Simulation summary

zinc hafnium oxide Zn2HfO4 [Pbam, #55] by GGA-PBEsol => K0 169 GPa
B4N3P [Pm, #6] by GGA-PBEsol => K0 287 GPa
Hg-La-Sc-Cd compound HgLaScCd [F-43m, #216] by GGA-PBEsol => K0 64 GPa
Ni-Ag-Bi compound NiAgBi4 [P4/mmm, #123] by HSE06 hybrid DFT => K0 66 GPa